V2Zn (Fmmm)
functional: r²SCAN
abs(C_Q) for Zn: 15.5 MHz
highest Zn NQR frequency: 4.27 MHz